{"formula": "Si-I", "case": "selenium–oxygen complex (Se_Si–O_i), charge +2, atom: Se with 4 Si at 2.43 to 2.53 Å and 1 O at 2.92 Å, part of the defect", "xc": "HSE06 ΔSCF on r2SCAN geometries", "remark": "such values missed their lab check, which had only other elements; one k-point can split like atoms by about 0.3 eV; less sure, as charge may have moved towards the hole", "Se 3d BE shift referenced to the selenium-on-silicon defect with charge 0 [eV]": 1.33}
{"formula": "2H-WSe2", "case": "selenium vacancy (V_Se), 2H polytype, at the measured lattice, charge 0, atom: Se with 3 W at 2.49 Å, 3.5 Å from the defect", "xc": "HSE06 ΔSCF on r2SCAN geometries", "remark": "such values missed their lab check, which had only other elements", "ΔBE(Se 3d) vs. defect-free bulk [eV]": -0.09}
{"formula": "amorphous HfO2 on monolayer WSe2", "case": "Se atom (bonded to 3 W at 2.50 to 2.55 Å; 3.1 Å from the defect's centre; 1.7 Å into the monolayer WSe2 from the interface) at a Se vacancy (charge -1; spin moment 1 μB; 1.6 Å into the monolayer WSe2 from the interface) in a stack", "xc": "r2SCAN ΔSCF on HSE06+D3(BJ) geometries", "remark": "atoms' shifts narrowly missed their lab check; one small model of the interface; the mean of any spin-split line", "core-level Se 3d binding-energy shift (relative to the mean line inside the monolayer WSe2 without the defect) [eV]": -0.33}
{"formula": "zincblende SiGe", "case": "selenium on the silicon site (Se_Si), an ordered alloy, charge +2, atom: Se with 4 Ge at 2.58 to 2.59 Å, part of the defect", "xc": "HSE06 ΔSCF on r2SCAN geometries", "remark": "such values missed their lab check, which had only other elements; one k-point can split like atoms by about 0.3 eV; less sure, as charge may have moved towards the hole", "Se 3d BE shift referenced to the selenium-on-silicon defect with charge 0 [eV]": 1.29}
{"formula": "diamond-cubic Ge", "sg": "Fd-3m", "case": "Se on Ge's site, at the measured lattice, charge +2, atom: Se with 4 Ge at 2.59 to 2.60 Å, part of the defect", "xc": "HSE06 ΔSCF on r2SCAN geometries", "remark": "such values missed their lab check, which had only other elements; one k-point can split like atoms by about 0.3 eV; less sure, as charge may have moved towards the hole", "Se 3d BE shift referenced to the selenium-on-germanium defect with charge 0 [eV]": 1.03}